HgZn4S2Te3 (R3m) | PET-OMAD-S (machine-learned potential) | B0: 52 GPa
rhombohedral Hg₂Mg₅S₄Se₃ (R3m) | PET-OMAD-S (machine-learned potential) | B0: 51 GPa
trigonal ScAlSi₂ (P3̄m1) | MACE-MPA-0 (machine-learned potential) | B0: 85 GPa
monoclinic TiPt₂Al₅ (P2/m) | EAM (force field) | B0: 141 GPa